* adsorbate-free Rh(111), band of the antisymmetric Rh-C stretch of C bonded to O and three Rh (mixed with the skeletal bend at C bonded to O and three Rh; skeletal bend at Rh bonded to C and 9 Rh; 2 modes per cell) at the reacting site after the step CoCp(CO)2 → Co(C5H5)(CO)* + CO*, computational cell 1.0 nm² in area: r²SCAN+rVV10 (remark: not checked against measurements; the product may have lower forms) infrared intensity (per cell, field normal to the surface) 0.0 km/mol
* adsorbate-free Pt(111), reaction ZnEt* → Zn* + Et* (further dissociation; following ZnEt2 → ZnEt* + Et*; the grafted Zn is bonded to three Pt of the surface), slab model with a 1.07 nm² lateral cell: RPBE//r²SCAN+rVV10 (remark: not checked against measurements; its electronic state is in doubt) activation barrier 1.05 eV, reverse barrier 0.70 eV
* interstitial H atom near the interface of Al$_2$SiO$_5$ with GaN(0001), N-face (000$\bar{1}$) GaN/amorphous Al$_2$SiO$_5$ interface 2, 2.8 Å on the a-Al$_2$SiO$_5$ side, bonded to 1 O in charge state +1, to 1 Al in charge state -1: HISS (remark: one site in one model; one charge is only metastable; its depth differs with its charge; the same calculation in HSE06 missed its lab check) transition level above valence band of GaN (+1/0) 5.14 eV
* AlN (aluminum nitride), Hf incorporated on the Al sublattice next to Ti incorporated on the Al sublattice (HfAl–TiAl), charge +1, spin 1/2, about Cs symmetry, nucleus: N with 2 Al at 1.88 Å, 1 Hf at 2.01 Å and 1 Ti at 2.08 Å, 2.08 Å from the atom with the most spin: HSE06 isotropic ¹⁴N hyperfine coupling a -3.32 MHz, axial ¹⁴N hyperfine coupling b (A∥ = a + 2b) 1.56 MHz, quadrupole coupling eQVzz/h of ¹⁴N -1.13 MHz, field-gradient asymmetry η 0.33, net spin on the atom (in its Voronoi cell) 0.036 electrons, net s spin on the atom (in its PAW sphere) -0.001 electrons
* H-Ge(110) surface with each top Ge atom singly terminated, etch step (*Ge)(*GeH)2GeH + Br2(g) → (*GeH)2GeHBr + *GeBr (Br2 breaking the Ge-Ge back bond), simulation box with 1.36 nm² in-plane area: HSE06-D3(BJ)//r²SCAN+rVV10 (remark: its k-points omit Γ, so the gap may be too wide) theoretical gap of the thin slab with its surface states (before the step) 2.47 eV, highest occupied level of the slab (before the step, relative to vacuum) -5.14 eV, lowest unoccupied level of the slab (before the step, relative to vacuum) -2.67 eV, theoretical gap of the thin slab with its surface states (after the step, with any gaseous product gone) 2.30 eV, highest occupied level of the slab (after the step, with any gaseous product gone, relative to vacuum) -5.65 eV, lowest unoccupied level of the slab (after the step, with any gaseous product gone, relative to vacuum) -3.35 eV
* β-Si3N4(0001) with 6.0 NH2 and 6.0 NH per nm², band of the wag of NH2 bonded to Hf and Si (the 3rd highest in wavenumber of 4 such; one mode per cell) at the reacting site after the step N-H* + HfI4 → N-HfI3* + HI, 1.5 nm² cell: r²SCAN+rVV10 (remark: such values missed their lab check in r2SCAN+rVV10; the product may have lower forms) harmonic wavenumber 921 cm-1
* *SiH$_3$CH$_3$ decomposition to *CH$_3$ + *SiH$_3$ over the Si-terminated (10$\bar{1}$2) facet of NbSi$_2$ already covered by 16.3 F adatoms per nm², slab area 1.53 × 10⁻¹⁴ cm² per cell: harmonic transition-state theory on r²SCAN+rVV10//rev-vdW-DF2 (remark: the same calculation in rev-vdW-DF2 missed its lab check on clean surfaces' barriers; the surface itself rearranges; it may split as it lands; the layer has a lower arrangement that the search missed; the layer rearranges into a higher form than its reference, and a lower one may exist; may include a further rebuilding of the surface; a lower path, on which other bonds change too, may exist) log10 of the forward rate constant in s⁻¹ (200 °C) -41.8, log10 of the forward rate constant in s⁻¹ (300 °C) -32.5, log10 of the forward rate constant in s⁻¹ (400 °C) -26.0
* OH-terminated anatase TiO$_2$(001) (4.7 terminal OH nm⁻²), surface O atom (bonded to H and 2 Ti; 0.8 Å below the adsorbate-free surface's top heavy atom) beside intact adsorbed EtCOOH, 0.78 nm⁻² coverage: r²SCAN on r²SCAN+rVV10 geometries (remark: the real surface's full reconstruction is left out) Bader charge of O (ground state) -1.26 e, Bader charge of O (with the core hole, counting its charge) -0.80 e
* cubic yttrium oxide, Ca incorporated on the Y sublattice next to Ca incorporated on the Y sublattice (CaY–CaY), charge -1, spin 1/2, on the Y site with 6 O at a mean 2.28 Å and the Y site with 6 O at a mean 2.28 Å, about C1 symmetry, nucleus: Ca with 6 O at 2.24 to 2.63 Å, part of the defect, 2.63 Å from the atom with the most spin: PBEsol on HSE06 geometries (remark: this charge is never the stable one; the isotropic part lacks core polarization) isotropic ⁴³Ca hyperfine coupling a 3.68 MHz, axial ⁴³Ca hyperfine coupling b (A∥ = a + 2b) -0.56 MHz
* H$_3$PO$_4$-assisted aqueous hydrolysis of the B-N bond in the boron nitride cluster model B(NH$_2$)$_2$-NHB(NH$_2$)$_2$, plus 3 explicit H2O, etchant conc. 1 M, proceeding associatively: ωB97M-V/SMD//B3LYP-D4 (remark: this method missed its lab check) Gibbs energy of the reactant complex relative to the separated reactants (25 °C) 1.7 kJ/mol, Gibbs energy of the first transition state relative to the separated reactants (B-O forms and H transfer, 25 °C) 27.1 kJ/mol, Gibbs energy of the first intermediate relative to the separated reactants (adduct, 25 °C) -15.8 kJ/mol, Gibbs energy of the second transition state relative to the separated reactants (H transfer, 25 °C) -15.8 kJ/mol, Gibbs energy of the second intermediate relative to the separated reactants (adduct, 25 °C) -53.1 kJ/mol, Gibbs energy of the third transition state relative to the separated reactants (H transfer, 25 °C) -41.1 kJ/mol
* Co diffusion along the Σ13 (320)[001] symmetric tilt grain boundary in fcc Cu: r2SCAN (remark: this method missed its lab check) activation energy including any defect formation (along [001]) 0.81 eV
* the gas-phase addition Mo((CH3)3CN)2(N(CH3)2)2 + CH3OH → Mo((CH3)3CNH)((CH3)3CN)(N(CH3)2)2(CH3O): PBE0-D3(BJ)//ωB97X-D3(BJ) (remark: not checked against measurements) activation enthalpy at 298 K (from separated reactants, singlet path) 40.0 kJ/mol
* hexagonal lanthanum oxide, Ge incorporated on the La sublattice next to Y incorporated on the La sublattice (GeLa–YLa), charge 0, spin 1/2, about Cs symmetry, nucleus: O with 1 Ge at 1.92 Å, 2 La at 2.47 Å and 1 Y at 2.51 Å, 1.92 Å from the atom with the most spin: HSE06 (remark: this charge is never the stable one) principal ¹⁷O hyperfine value (smallest in size) -79.3 MHz, principal ¹⁷O hyperfine value (middle in size) -79.8 MHz, principal ¹⁷O hyperfine value (largest in size) -142 MHz, core-polarization part of the isotropic ¹⁷O hyperfine coupling 16.4 MHz
* gas-phase protolysis SiCl(CH3)3 + CH3C(O)OH → Si(CH3)3(OC(CH3)(O)) + HCl: ωB97M-V//ωB97X-D3(BJ) (remark: this method missed its lab check on activation energies) activation enthalpy at 298 K (from separated reactants, singlet path) 85.7 kJ/mol
* amorphous InGaZnO$_4$, Ga atom (bonded to 4 O; to 5 O without the defect; 2.29 Å from the defect) at an O vacancy (charge +2; the missing O was bonded to 2 In and 2 Ga; nearest metals In at 2.2 Å, Ga at 2.3 Å, Ga at 2.4 Å, In at 2.7 Å and Ga at 3.3 Å): r2SCAN (remark: not checked against measurements; a learned potential made the glass; without the cell's charged background, about 0.2 eV higher per unit of positive charge; with the core hole its sign may differ) initial-state Ga 1s binding-energy shift (relative to its element's mean in the defect-free film) 0.34 eV, initial-state Ga 1s binding-energy shift (relative to the same atom without the defect) 0.27 eV
* HfZrO4 (space group Pc), N on O's site next to Sr on Hf's site, polar orthorhombic phase, Hf and Zr in alternate (001) planes, charge +1, on the O site with 2 Hf at 2.04 to 2.13 Å and 1 Zr at 2.17 Å, atom: N with 2 O at 1.46 to 1.47 Å, 1 Zr at 2.20 Å, 1 Sr at 2.41 Å and 1 Hf at 2.54 Å, part of the defect: r2SCAN Bader charge of N (ground state) -0.28 e